Q: What does r2SCAN ΔSCF on r2SCAN+rVV10 geometries give for a surface O atom (bonded to Si; accepting an H bond from N, accepting an H bond from O; 0.1 Å below the adsorbate-free surface's top heavy atom) beside reacted HNEt2 (turned into C4H12N (with H from the slab, with no bond to the surface)) on amorphous SiO2 surface at a coverage of 4.1 OH per nm² (coverage = 0.69/nm2) (remark: its lab check passed, but had no case like this; one small patch, and a learned potential made the glass; the surface is metastable, as it has a lower form; other products may be lower)?
A: The O 1s BE (vs. E_vac of the adsorbate-free surface, one-point calibration to experiment) is 536.15 eV, the O 1s CLS relative to the substrate component is -2.05 eV, the ΔBE_initial(O 1s) vs. substrate peak is -1.75 eV and the O 1s final-state shift vs. the substrate line is -0.30 eV.

Q: What does DFT-PBEsol give for cubic Nb (Im-3m, no. 229) (stretched along [110], otherwise unconstrained) (remark: past the first instability in r2SCAN)?
A: The true tensile stress at 15% strain is 16.7 GPa, the true tensile stress at 17.5% strain is 19.8 GPa, the true tensile stress at 20% strain is 22.5 GPa, the true tensile stress at 22.5% strain is 24.7 GPa, the true tensile stress at 25% strain is 26.5 GPa and the true tensile stress at 27.5% strain is 27.9 GPa.

Q: What does PBEsol on r2SCAN geometries give for phosphorus in place of an tantalum atom in amorphous Ta4N5 (site average) (remark: not checked against measurements; a learned potential made the glass; sites were chosen for an easy hop of the host's atom)?
A: The migration energy for exchange with a neighbouring Ta vacancy is 0.96 eV.

Q: What does harmonic transition-state theory on rev-vdW-DF2 give for the reaction SiH2CH3* → CH3* + SiH2* on Si-terminated hexagonal MoSi2(10-11) (remark: this method missed its lab check on barriers; the barrier may be far too high, as the path may not begin at the reactant's lowest pose)?
A: The base-10 logarithm of the forward reaction rate constant in s⁻¹ at 200 °C is 3.7, the base-10 logarithm of the forward reaction rate constant in s⁻¹ at 300 °C is 5.2, the base-10 logarithm of the forward reaction rate constant in s⁻¹ at 400 °C is 6.2 and the common logarithm of the rate constant of the back reaction in s⁻¹ per site, at 300 °C and unit coverages is 3.5.

Q: What does DFT-r2SCAN give for an O atom (bonded to 1 In, 1 Ga and 1 Zn; 3.03 Å from the defect) at an O vacancy (charge 0; the missing O was bonded to 2 In, 1 Ga and 1 Zn; nearest metals In at 2.1 Å, Zn at 2.2 Å, In at 2.3 Å, Ga at 2.4 Å and Zn at 3.3 Å) in glassy InGaZnO4 (remark: such values missed their lab check; a learned potential made the glass)?
A: The oxygen-17 quadrupolar coupling C_Q is 4.47 MHz and the EFG asymmetry parameter η is 0.33.

Q: What does harmonic transition-state theory on RPBE//rev-vdW-DF2 give for the reaction C2* → 2 C* on Co(0001)?
A: The base-10 logarithm of the forward reaction rate constant in s⁻¹ at 200 °C is -4.0, the base-10 logarithm of the forward reaction rate constant in s⁻¹ at 300 °C is -1.0, the base-10 logarithm of the forward reaction rate constant in s⁻¹ at 400 °C is 1.1 and the common logarithm of the rate constant of the back reaction in s⁻¹ per site, at 300 °C and unit coverages is 4.2.

Q: What does r2SCAN+rVV10 give for RuCp2 adsorbate on the bare Pd(111) surface (adsorbed without dissociation, 0.95/nm²)?
A: The net Bader charge of the adsorbate is 0.11 e and the adsorbate-induced work function change is -1.24 eV.

Task: estimate the B3LYP-D4/C-PCM result for the first intermediate in the aqueous cleavage of the Si-Si bond of SiH2(SiH3)-SiH3 (a cluster model of silicon) by F⁻ with NH4⁺ (3 further explicit waters, etchant at 1 mol/L, its parts already together, associative path; at this point: adduct).
Answer: Si–Si(leaving group) distance 2.464 Å, new Si–F bond length 1.899 Å and angle subtended at the central atom by the added group and the leaving group 177 degrees

Task: estimate the HSE06 on r2SCAN+rVV10 geometries result for an unsupported (101) nanosheet comprising 8 cationic layers of orthorhombic Pca21-Hf0.5Zr0.5O2 (polar axis c, Hf and Zr in alternate planes, with 1 × (O replaced by N on the positive face and H⁺ added on the negative face) per 37 Å² cell) (remark: not checked against measurements).
Answer: γ_surf (mean of both faces, relative to the crystal and free NH3 and H2O at 0 K) 1.90 J/m2, E_form referenced to monoclinic P21/c bulk and free molecular NH3 and H2O at 0 K 611.4 meV per cation, parent bulk phase energy with the monoclinic (P21/c) bulk set to zero 66.5 meV per cation and E(modified film + released H2O) − E(bare film + consumed NH3), per pair of charges added to the faces 0.469 eV

Q: What does rev-vdW-DF2 give for the reaction CH2CHCH* → CHCHCH* + H* on Si-terminated CoSi2(111) (remark: this method missed its lab check)?
A: The Ea from the adsorbed reactant is 0.56 eV.

Q: What does rev-vdW-DF2//r2SCAN+rVV10 give for the reaction SiH4(g) → SiH3* + H* (dissociative adsorption) at the two atoms of one dimer (bare Ge and bare Ge) on otherwise Cl-covered Ge(001)-2×1 (2.56 nm² cell) (remark: not checked against measurements)?
A: The energy of reaction, from isolated reactants to product is -1.32 eV.

Task: estimate the LAK ΔSCF on r2SCAN geometries result for an O atom (neighbours Ga at 1.84 Å (which has 4 O), Ga at 1.86 Å (4 O), Zn at 1.99 Å (4 O); 2.53 Å from the defect) at an O vacancy holding one H (charge -1; as H on metal; the missing O was bonded to 3 Ga and 1 Zn; nearest metals Ga at 2.0 Å, Ga at 2.2 Å, Ga at 2.4 Å, Zn at 2.4 Å and Ga at 3.0 Å) in amorphous In-Ga-Zn oxide (In:Ga:Zn = 1:3:2) (remark: not checked against measurements; a learned potential made the glass; it may ionize in a larger cell; metals trap two of the electrons, and in HSE06 such forms are almost never as stable as charge +1; includes a lasting rearrangement of the glass; without the cell's charged background, about 0.2 eV higher per unit of positive charge).
Answer: O 1s binding energy relative to the average for oxygen in the defect-free film 0.41 eV